Calculated properties

r²SCAN+rVV10 predicts that a surface C atom (bonded to 2 H and Si, and to C of the adsorbate; 1.5 Å below the adsorbate-free surface's top heavy atom) beside reacted CF2 (turned into CHF2 (with H from the slab, on C)) on a-SiO₂ with CH₃ bonded to surface Si at 4.1 groups/nm² (surface concentration Γ = 0.69 nm⁻²) (remark: one small patch, and a learned potential made the glass; other products may be lower) has a d_C-H of 1.09 Å, a d_C-Si of 1.86 Å and a carbon–carbon bond length to the adsorbed species of 1.50 Å. r²SCAN+rVV10 predicts that a C atom (in C4H10Al; bonded to 2 H, C and Al; one of 2 alike) of the adsorbed product of the step O-H* + AlEt3 → O-AlEt2* + C2H6 on (0001)-oriented α-Al₂O₃ with its surface hydroxylated to 15.3 bridging OH per nm² (surface concentration Γ = 0.73 nm⁻²) (remark: the product may have lower forms) has a d_C-H of 1.10 Å, a C–C bond length of 1.54 Å, a d_C-Al of 2.00 Å and a Δz above the uppermost heavy atom of the adsorbate-free surface of 2.7 Å. r²SCAN+rVV10 gives a C atom (bonded to 3 H and Pt) of intact adsorbed Pt(MeCp)Me3 on pristine ruthenium (0001) substrate (surface concentration Γ = 0.99 nm⁻²) (remark: partly dissociated, with a bond stretched by over 18%; at best metastable, as a reacted form is lower) a d_C-H of 1.09 Å, a d_C-Pt of 2.13 Å and a Δz above the uppermost heavy atom of the adsorbate-free surface of 4.6 Å. r²SCAN+rVV10 gives a C atom (bonded to 2 H, N and C; one of 2 alike) of intact adsorbed HNEt2 on bare Si(100) p(2×2) surface with tilted dimers (surface concentration Γ = 0.85 nm⁻²) a d_C-H of 1.09 Å, a d_C-N of 1.50 Å, a C–C bond length of 1.51 Å and a Δz above the uppermost heavy atom of the adsorbate-free surface of 1.4 Å. r²SCAN+rVV10 gives a C atom (bonded to 2 H, C and S) of intact adsorbed HexSH on amorphous HfO₂ with 6.7 OH groups/nm² (surface concentration Γ = 0.84 nm⁻²) (remark: one small patch, and a learned potential made the glass) a d_C-H of 1.09 Å, a C–C bond length of 1.52 Å, a d_C-S of 1.84 Å and a Δz above the uppermost heavy atom of the adsorbate-free surface of -0.6 Å.